Within DFT (PBEsol), ordered SrBr0.75Cl1.25 (Pm, no. 6) is found to have a compression modulus of 21 GPa.
Within PET-OMat-S (machine-learned potential), In2Sr3Zn (P4/mmm, no. 123) is found to have a compression modulus of 27 GPa.
Within PET-OMat-S (machine-learned potential), AuPt7 (Fm-3m, no. 225) is found to have a compression modulus of 234 GPa.
CuPRu (F-43m, no. 216) was studied in DFT (PBEsol), where its compression modulus equals 213 GPa.
Cs2TaBiO6 (Fm-3m) was studied in MACE-MPA-0 (machine-learned potential), where its compression modulus equals 47 GPa.
Within PET-OMAD-S (machine-learned potential), PbSi7 (R3, no. 146) is found to have a compression modulus of 66 GPa.
Within hybrid DFT (HSE06), In3Ti4 (P6/mmm, no. 191) is found to have a compression modulus of 108 GPa.
Within MACE-MPA-0 (machine-learned potential), AgRuVZn (F-43m, no. 216) (remark: doubtful: the cell is unstable against strain in DFT) is found to have a compression modulus of 153 GPa.
MoRu2Zr3 (P4/mmm, no. 123) was studied in DFT (PBEsol), where its compression modulus equals 187 GPa.
ordered Al0.25Ga0.75P0.75As0.25 (Pm, no. 6) was studied in DFT (r2SCAN), where its compression modulus equals 84 GPa.
Within PET-OMAD-S+D3(BJ) (machine-learned potential), In4GaAlAs6 (P3m1) is found to have a compression modulus of 63 GPa.
Within EAM (force field), Ta3Pd (Pm-3n) is found to have a compression modulus of 178 GPa.
As4Ca3P2Sr3 (P-62m, no. 189) was studied in MACE-MPA-0 (machine-learned potential), where its compression modulus equals 45 GPa.
AgZnVSO3 (P1) was studied in DFT (PBEsol), where its compression modulus equals 43 GPa.
Hf2Nb3Pt (R-3m, no. 166) was studied in hybrid DFT (HSE06), where its compression modulus equals 176 GPa.
Within PET-OMAD-S (machine-learned potential), AgCa2Pt3 (R-3m, no. 166) is found to have a compression modulus of 123 GPa.